Simulation summary

crystal  case  functional  remark  activation energy Ea with respect to the adsorbed reactant state [eV]  relative TS energy (separated reactants = 0) [eV]  ΔE‡_rev [eV]
α-cristobalite SiO2(101) at a single-silanol coverage of 4.9 groups/nm²  etch step (*O)3SiF + H2O(g) → (*O)2SiF(OH) + *OH (H2O breaking the Si-O back bond; biaxially strained by +2%), simulation box with 1.70 nm² in-plane area  RPBE//r²SCAN+rVV10  r2SCAN+rVV10 missed its lab check on barriers; a higher saddle may lie on the way  1.82  1.48  0.60